Calculated properties

Calculations on MoBr_ads on molybdenum (321) with rev-vdW-DF2 (remark: some starts fell apart, so it may be short-lived) yield a shortest Mo(adsorbate)–Mo(surface) bond length of 2.39 Å, a smallest bond length between Br of the adsorbate and Mo of the surface of 2.69 Å and a r(Mo–Br) within the adsorbate of 2.73 Å.